| compound | symmetry | functional | result |
|---|---|---|---|
| Na2PbPa2O7 | Imm2 | r²SCAN | c-axis hole mass mh,c 0.56 m₀; mh* along a 4.2 m₀; b-axis hole effective mass 25 m₀ |
| AgAu4Zn4 | I4/m | r²SCAN | interband imaginary permittivity ε″ at 3 eV 7.5; interband imaginary permittivity ε″ at 5 eV 4.2 |